## rutile SnO2 [P42/mnm, no. 136], gallium–vacancy complex (Ga_Sn–V_O), charge +2, spin 1/2, about Cs symmetry, nucleus: Sn with 6 O at 2.02 to 2.20 Å, 2.2 Å from the atom with the most spin
r²SCAN on HSE06 geometries results
remark: the isotropic part lacks core polarization
isotropic ¹¹⁹Sn hyperfine coupling a: 128 MHz
axial ¹¹⁹Sn hyperfine coupling b (A∥ = a + 2b): 6.01 MHz